Computed values

| Formula | Space group | Case | Functional | Remark | Density of states within about 0.4 eV of the Fermi level [states/eV per atom] |
|---|---|---|---|---|---|
| Ag3Au2 | No. 12 | - | HSE06 | doubtful: the k-mesh, or the interpolation on it, may be too coarse | 0.216 |
| Ag9In2Zn | No. 123 | Sn_{In} center, 1/4 substitution | PBEsol | - | 0.276 |
| Hf2ZrC3 | P-1 | Sc substituting for Zr, 1 in 4 | r2SCAN | - | 0.169 |
| HfMoZnZr | No. 99 | Nb_{Zr} center, 1/8 substitution | r2SCAN | - | 0.803 |
| Ca4O6Ru | No. 167 | - | optB88-vdW | doubtful | 0.291 |
| Pt2Si | No. 157 | Au_{Pt} center (11-fold site), 1/18 substitution | PBEsol | - | 0.141 |
| Hf4NbS10 | C2/m | Sb substituting for S (site 3 of 5), 1 in 30 | HSE06+D3(BJ) | doubtful: the cells may differ in a second way, such as a distortion that only some of them made, so their differences needn't come from the stated change | 0.058 |
| Ti3Ir2NiInAl2 | Amm2 | neutral Ni-on-Ir antisite, 27-atom cell | BLYP | - | 0.534 |